DFT results

Crystal & Symmetry & Case & Theory & Remark & Result \\
\hline
tetragonal niobium phosphide & I4$_1$md, #109 & - & LDA & - & formation energy per atom -1.12 eV atom⁻¹ \\
monoclinic Li$_3$AlGa$_2$O$_6$ & C2/m, #12 & - & PBEsol & - & average electron effective mass 0.45 mₑ \\
tetragonal PdNiGe & P4/nmm, #129 & (001) face, film 18.9 angstroms in thickness & MACE-MPA-0 (machine-learned potential) & - & surface energy σ 1.19 J/m² \\
tetragonal Na$_2$Re$_2$AsP & P4mm, #99 & tellurium at the phosphorus position (Te$_\text{P}$), +3% (001) epitaxial strain, dopant fraction 1/4 & PBE & - & substitution energy 1.07 eV \\
orthorhombic TiSi$_2$O$_6$ & C222, #21 & neutral oxygen monovacancy (V$_\text{O}$) (next to 2 Si), 36 atoms/cell & HSE03 & - & theoretical widest gap in the density of states around E$_F$ 4.848 eV; theoretical HOMO-LUMO energy gap ΔE$_{HL}$ 4.848 eV \\
Ge3Si3N8 & R3 & C substituting for N (next to 3 Ge), 1 in 16 & PBEsol & - & unit-cell edge length a 9.451 angstrom; lattice constant c 5.721 angstrom; mean dopant–neighbour distance over the 3 closest atoms 1.863 angstrom; ΔV/V (per-atom volumes) 1.064 % \\
orthorhombic PbZrS$_3$ & Pnma, #62 & (010) face, film 5.6 angstroms in thickness & PBEsol & doubtful: it includes the strain energy of another functional's geometry & surface energy σ 0.77 J/m² \\
LiCuO2 & C2/m & (100) surface, 5.0 Å film & HSEsol & - & theoretical lowest direct band-gap energy E$_{dir}$ 2.718 eV \\
cubic Cu$_3$Sn$_4$O$_{12}$ & Im$\bar{3}$, #204 & germanium at the tin position (Ge$_\text{Sn}$), x_Ge = 25% & PBEsol & - & density of electronic states g(E) within roughly 0.4 eV on either side of the Fermi level 0.325 states/eV per atom; spin polarization near the Fermi level 32.75 %; net spin magnetisation per cell 1 Bohr magnetons; largest single-site spin moment (m$_{max}$) 0.175 Bohr magnetons \\
auricupride (Cu$_3$Au) & - & - & r2SCAN & - & density of electronic states g(E) within roughly 0.2 eV on either side of the Fermi level 0.302 states/eV per atom \\
rhombohedral ordered InP$_{0.5}$Sb$_{0.5}$ & R3m, #160 & (11$\bar{2}$0) face, film 6.6 angstroms in thickness & PET-MAD-S 1.6 (machine-learned potential) & - & surface energy σ 0.54 J/m² \\
tetragonal RhNi$_5$Al$_6$ & P4/mmm, #123 & silicon at the aluminum position (Si$_\text{Al}$) (site 1 of 3), x_Si = 16.7% & PBEsol & - & unit-cell edge length a 2.875 angstrom; lattice constant c 17.18 angstrom; mean dopant–neighbour distance over the 8 closest atoms 2.396 angstrom; ΔV/V (per-atom volumes) -1.239 % \\
AlInO3 & P63/mmc & (10-10) surface, 11.3 Å film & r2SCAN & - & ionization energy 5.74 eV \\
wurtzite tin carbide & - & (11$\bar{2}$0) face, 5.3 Å thick hydrogen-passivated film & HSE06@PBE & - & electron affinity χ 1.69 eV \\
cubic ThAl$_2$ & Fd$\bar{3}$m, #227 & germanium at the aluminum position (Ge$_\text{Al}$), 1/16 substitution & PBEsol & - & substitution energy -0.19 eV \\
SnGeSi4 & Imm2 & - & PBEsol & doubtful: the gap is so narrow that the bands may be inverted & harmonic average of the effective mass of holes over crystal directions 0.151 mₑ \\
monoclinic ordered PtS$_{0.5}$Se$_{1.5}$ & Cm, #8 & neutral sulfur monovacancy (V$_\text{S}$), 36 atoms/cell & PBE+D3(BJ) & - & density of electronic states g(E) within roughly 0.4 eV on either side of the Fermi level 0.282 states/eV per atom \\
hcp nickel & P6$_3$/mmc, #194 & (0001) face, film 14.1 angstroms in thickness & PBEsol & - & net spin moment 0.63 μ_B/atom \\
monoclinic Hf$_2$TiS$_6$ & C2/m, #12 & atomically thin sheet, 1-layer & r2SCAN & - & electron affinity χ 5.62 eV \\
W2Se3S & Cm & sheet, 2 layers & HSE06 & doubtful & ionization energy 5.69 eV \\
monoclinic Nb$_2$Se$_3$ & P2$_1$/m, #11 & (010) face, film 5.2 angstroms in thickness & LDA & doubtful: it includes the strain energy of another functional's geometry & surface energy σ 1.05 J/m² \\
hexagonal TiNiCd & P$\bar{6}$2m, #189 & - & LDA & - & density of electronic states g(E) within roughly 0.4 eV on either side of the Fermi level 0.943 states/eV per atom \\
cubic LuIn$_3$ & Pm$\bar{3}$m, #221 & (111) face, film 5.2 angstroms in thickness & PBE & - & E$_{vac}$ − E$_F$ 3.60 eV \\
ZrTiS2Se2 & P3m1 & Br substituting for S (next to 3 Ti), 1 in 8 & PBE & - & theoretical HOMO-LUMO energy gap ΔE$_{HL}$ 0.000 eV \\